DFT results

With HSE06 + spin-orbit coupling, we obtain for free holes in Cr2MgSrO8 (space group P-3m1) a maximum PF/τ at 300 K of 8.3 ×10¹⁰ W/(m K² s), a maximum PF/τ at 600 K of 18 ×10¹⁰ W/(m K² s) and a maximum PF/τ at 900 K of 28 ×10¹⁰ W/(m K² s). With HSE06 + spin-orbit coupling, we obtain for electrons in Ge2SiS4 (space group P21/c) a maximum PF/τ at 300 K of 22 ×10¹⁰ W/(m K² s), a maximum PF/τ at 600 K of 44 ×10¹⁰ W/(m K² s) and a maximum PF/τ at 900 K of 54 ×10¹⁰ W/(m K² s).